| Crystal | Space group | System | Method | Remark | Result |
|---|---|---|---|---|---|
| ClF₃ adsorbed on Si-CH₃-terminated a-SiO₂ (4.1 Si-CH₃ nm⁻²) | - | 0.69 intact molecules per nm² | r2SCAN+rVV10 | one small patch, and a learned potential made the glass; at best metastable, as a reacted form is lower in r2SCAN+rVV10 | shortest nonbonded Cl···O distance between adsorbate Cl and surface O 2.65 angstrom; largest change in Cl-F bond length on adsorption 0.025 angstrom |
| amorphous Ga-Zn oxide (Ga:Zn = 5:1) | - | Ga atom (neighbours O at 1.83, 1.85, 1.87 and 1.89 Å; nearest metal Ga at 3.07 Å; 4.64 Å from the defect) at an O vacancy (charge +1; the missing O was bonded to 3 Ga; nearest metals Ga at 1.8 Å, Ga at 1.9 Å, Ga at 2.5 Å, Zn at 3.1 Å and Ga at 3.4 Å) | HSE06 on r2SCAN geometries | a learned potential made the glass; this form is never the stable one in HSE06 | s-projected atomic spin population (PAW sphere) 0.003 electrons; p spin population ρ_p inside the atom's PAW sphere 0.004 electrons; d-orbital spin population in the atom's PAW sphere 0.001 electrons |
| diffusion of the O vacancy along the (10-14) twin boundary in corundum Al2O3 | - | charge state +2 | DFT-PBEsol | not checked against measurements; no finite-size charge correction; the two grains differ in potential | migration energy along [1̄21̄0] 0.97 eV; migration energy along [2̄021] 0.89 eV; excess migration barrier over bulk for the easiest direction -0.96 eV |
| Zn(C₂H₅)₂ + N₂H₄ → Zn(NH₂NH)(C₂H₅) + C₂H₆ (gas-phase protonolysis) | - | - | ωB97X-D3(BJ) | - | length of the newly formed Zn–N bond in the first product 1.82 angstrom; Mayer bond order of the first product's new zinc–nitrogen bond 0.99; q_Zn (Hirshfeld, product 1) 0.50 e; H-C distance (new bond, second product) 1.10 angstrom; H–C Mayer bond order in the second product (new bond) 0.98 |
| melt-quenched amorphous InGaZnO₄ (quench rate 270 K/ps) | - | O atom (bonded to 1 In, 1 Ga and 1 Zn; to 1 In, 2 Ga and 1 Zn without the defect; 2.38 Å from the defect) at an O vacancy (charge +2; the missing O was bonded to 1 In, 1 Ga and 2 Zn; nearest metals Zn at 1.6 Å, In at 2.3 Å, Zn at 2.3 Å, Ga at 2.7 Å and In at 3.4 Å) | HSE06 on r2SCAN geometries | such values missed their lab check; a learned potential made the glass | oxygen-17 quadrupolar coupling C_Q 5.14 MHz |
| polar orthorhombic (Pca21) ZrO2 with Ga on 6.25% of the cation sites and compensating vacancies on 1.56% of the O sites | - | (001) film at -1% biaxial strain, one quasi-random Zr30Ga2O63 cell, single domain, axis 1 the long one and 3 along the polarization as counted from fluorite | DFT-r2SCAN | not checked against measurements | piezoelectric stress coefficient e33 -0.73 C/m²; piezoelectric stress coefficient e31 -0.91 C/m²; piezoelectric stress coefficient e32 -1.93 C/m²; piezoelectric stress coefficient e15 -0.11 C/m²; piezoelectric stress coefficient e24 1.04 C/m² |
| reaction Ta(Cp)* → Ta* + (Cp)* on N-terminated ε-TaN(10-11) | - | - | r2SCAN+rVV10//rev-vdW-DF2 | this method puts whole depositions too far uphill | ΔE_rxn (species adsorbed separately) 1.36 eV |
| zincblende Ga₀.₇₅Sc₀.₂₅N with 8.33% Lu cation substitution | - | zero stress, one Ga₃₂Sc₁₂Lu₄N₄₈ special quasirandom structure (SQS) | r2SCAN+rVV10 | - | volume/cation 24.87 Å^3 |
| alpha-CaF₂ | - | chlorine-for-fluorine substitution (Cl_F) | r2SCAN with HSE06 band edges | a further charge may be stable; the carriers may be the host's own; a charge may not be stable | maximum stable charge state 4 e |
| In–Xe pair (neutral atoms, isolated) | - | ΔE = E_pair − ΣE_atom, lowest electronic state identified | scalar-relativistic CCSD(T) | not checked against measurements | interaction energy at a separation of 0.45 Å 4882.2 eV; interaction energy at a separation of 0.5 Å 3619.1 eV; interaction energy at a separation of 0.7 Å 1208.9 eV; interaction energy at a separation of 0.9 Å 490.3 eV; interaction energy at a separation of 1 Å 313.4 eV; interaction energy at a separation of 1.1 Å 203.2 eV |
| bond cleavage in MoO₂Cl₂* yielding MoOCl₂* and O* on the Mo/N-terminated (001) facet of β-phase Mo₂N | - | - | optB88-vdW//rev-vdW-DF2 | the same calculation in rev-vdW-DF2 missed its lab check; it probably has a faster way to split | E_a from the adsorbed reactant 1.66 eV; transition-state energy relative to the gas-phase reactant -3.80 eV |
| BN | F4̄3m | boron interstitial (Bᵢ), charge +2, spin 1/2, about C3v symmetry, nucleus: B with 4 N at 1.53 to 1.60 Å, 2.33 Å from the atom with the most spin, mean of 3 alike | PBEsol on HSE06 geometries | this charge is never the stable one | a_iso(¹¹B) 20.7 MHz; A_dip(¹¹B) (A∥ = A_iso + 2A_dip) 2.49 MHz; boron-11 quadrupole coupling constant (QCC) 0.96 MHz; site spin magnetisation (Voronoi-cell integration) 0.024 electrons |
| gaseous CHF2CH2 | - | name: 2,2-difluoroethyl radical | B2GP-PLYP-D3(BJ)//ωB97X-D3(BJ) | not checked against measurements | vertical ionization energy 10.25 eV; adiabatic ionization energy (rearranged cation) 7.58 eV; vertical electron affinity (VEA) 0.68 eV; adiabatic EA with the anion optimized to a complex of weakly interacting fragments 1.91 eV; VDE of the anion (dissociated into weakly bound fragments) 4.34 eV |
| Al on In's site with added H near the interface of amorphous Al2O3 on amorphous In3GaZn2O8 | - | 2.3 Å into the amorphous In3GaZn2O8 from interface 1 | HISS | one site in one model; one charge is only metastable; the glass itself may hold the carrier; the same calculation in HSE06 missed its lab check | defect level (+1/-1) above E_V of a-In₃GaZn₂O₈ 3.86 eV |
| OH- and H-covered (101̄0) face of GaN (one OH on each topmost gallium, one H on each topmost nitrogen) | - | etch step *Ga + *OH + HBr(g) → *Ga-Br + H2O(g) (HBr turning OH into H2O), A_cell = 0.99 nm² | transition-state theory on rev-vdW-DF2//r2SCAN+rVV10 | not checked against measurements; a higher saddle may lie on the way; the saddle covers only a later part of the step | log10 of the barrier-crossing rate constant in s⁻¹ from the path's initial state at 25 °C 7.0; log10 of the barrier-crossing rate constant in s⁻¹ from the path's initial state at 250 °C 9.4; log10 of the barrier-crossing rate constant in s⁻¹ from the path's initial state at 600 °C 10.8 |
| neutral aqueous hydrolysis of Ga(OH)F(H₂O)–OGa(OH)₂(H₂O) (a cluster mimicking Ga₂O₃) at the Ga–O bond | - | hydrolysis in pure H₂O, 3 explicit waters in addition to the reactants | r2SCAN-D4/SMD//B3LYP-D4 | this method missed its lab check; the metal has fewer neighbors than in many solids, so may react far more easily than its film; the metal may hold too few waters; ωB97M-V's barriers on metals are below measured ones; forms with a further bridge, which can be much lower, were left out | maximum Gibbs energy rise from the reactants or any minimum to a later transition state at 25 °C 26.9 kJ/mol; log10 of the Eyring rate constant per bond (s⁻¹) in pure water at 25 °C 8.1 |